{"formula": "GaIn2Sc3N6", "sg": "R3", "xc": "PBEsol", "mean electron mass [m_e]": 0.20}